Simulation summary

NiPtFe (P3m1) / PBEsol / formation energy: -0.04 eV/atom
TiY15N16 (Fmm2) / mBJ / computed widest gap near the Fermi level: 1.147 eV / computed gap between filled and empty levels: 0.000 eV
ordered Zr0.5Ti0.5N (R-3m), Hf(Ti) defect, 1 in 7 / PET-OMat-S (machine-learned potential) / substitution energy: -0.29 eV
CuPt-ordered In0.5Ga0.5As (R3m), As(Ga)⁰ defect, 28-atom cell, from the pure elements / SevenNet-0 (machine-learned potential) / formation energy: 1.18 eV
ordered Mg0.2Cd0.8Se (11-20) (R3m), 6.5 Å film / PBE / ionization potential: 5.72 eV
ordered ZrTe0.5Se1.5, free-standing 2D crystal / PBEsol / formation energy: -1.20 eV/atom
ordered Sn0.3125Ge0.6875 (Pmm2), V(Ge)⁰ defect (site 4 of 7), 32-atom cell / PBEsol / mean outward shift of the defect site's first shell of neighbours: -0.478 Å / largest shift of a host atom: 0.720 Å
ordered KSnAs0.5Sb0.5 (P3m1) / MACE-MPA-0+D3(BJ) (machine-learned potential) / shear modulus (Hill average): 15.89 GPa / Young's modulus (Hill average): 40.59 GPa / elastic constant C11: 52.42 GPa / elastic constant C12: 21.09 GPa / elastic constant C13: 20.82 GPa / elastic constant C33: 43.63 GPa
ordered Sn0.5Ge0.5O2 (Cmmm), V(O)⁰ defect (next to 1 Ge and 2 Sn), 24-atom cell / PBEsol / mean outward shift of the defect site's first shell of neighbours: -0.099 Å / largest shift of a host atom: 0.198 Å
WC-type zirconium monotelluride (11-20), 15.2 Å film / PBE / density of states within about 0.2 eV of the Fermi level: 0.501 states/eV per atom
W (wolfram), slab model of the (110) surface, about 11 Å thick / LDA / density of states within about 0.2 eV of the Fermi level: 0.739 states/eV per atom
PdPt5Si3 (100) (C2), 12.3 Å film / r2SCAN / work function: 5.23 eV
Ni2Pd (11-20) (P-3m1), 5.2 Å film / SevenNet-l3i5 (machine-learned potential) / surface energy: 1.84 J/m2
V4Ta (C2/m) / PBEsol (remark: doubtful: it includes the strain energy of another functional's geometry) / formation energy: 0.06 eV/atom
ordered Cd0.5Zn0.5Te (Cm) / r2SCAN / computed smallest direct gap: 1.368 eV
ordered Zr0.5Ti0.5Si (P21/m), under +1% of biaxial strain in the (100) plane (on the ordered crystal's own axes) / PW91 / density of states within about 0.4 eV of the Fermi level: 0.404 states/eV per atom
δ-H4NBr / PBEsol / computed smallest direct gap: 4.259 eV
Ag2CuSn (Pmn21) / LDA / formation energy: 0.05 eV/atom
Mn2SmSi2 (I4/mmm), Mo(Mn) defect, under -3% of biaxial strain in the (001) plane (on the ordered crystal's own axes), 10% Mo / PBEsol / lattice constant a: 3.762 Å / lattice constant c: 10.81 Å / mean distance from the doped site to its 4 nearest neighbours: 2.464 Å / change in volume per atom: 1.123 %
PbAl2SnO6 (R3), neutral Sn vacancy, 40-atom cell / HSE06@PBE / computed gap between filled and empty levels: 0.971 eV
InOBr (indium oxide bromide) (Pmmn), free-standing 2D crystal, 1 layer / rev-vdW-DF2 / hole mass (harmonic mean over directions): 1.323 m_e
ordered GaP0.25As0.5Sb0.25 (P-42m) / PBE / shear modulus (Hill average): 37.87 GPa / Young's modulus (Hill average): 93.39 GPa / elastic constant C11: 94.96 GPa / elastic constant C12: 40.08 GPa / elastic constant C13: 40.14 GPa / elastic constant C33: 94.05 GPa
W6Nb (Fmmm) / r2SCAN / density of states within about 0.4 eV of the Fermi level: 0.391 states/eV per atom
CdMg2O3 (P-3m1) / PBE / lattice constant a: 3.117 Å / lattice constant c: 7.795 Å
ordered Cd0.5Hg0.5Se (P-4m2) / WC / elastic Debye temperature: 145.1 K
BiSbSeTe2 (010) (Cm), 4.2 Å film / PBEsol / electron affinity: 3.66 eV
3C-SiC (F-43m), Sn substituting for Si, 1 in 16 / PBE (remark: doubtful) / substitution energy: 2.71 eV
Hf2Sn2S3Te4Se (Pm) / r²SCAN+D3(BJ) / formation energy: -0.81 eV/atom
HfN (hafnium(III) nitride) (P63/mmc), (10-10) slab, 10.8 Å film / PET-OMat-S (machine-learned potential) / surface energy: 1.54 J/m2
VO2 (vanadium(IV) oxide), slab model of the (100) surface, about 11 Å thick, with Se for the outermost O / vdW-DF-cx / magnetic moment: 0.33 μB/atom
MoTaSe2Te2 (P-6m2) / rev-vdW-DF2 / lattice constant a: 3.484 Å / lattice constant c: 13.45 Å
SnTi2Sr2BaO9 (P3m1) / MACE-MPA-0 (machine-learned potential) / formation energy: -2.95 eV/atom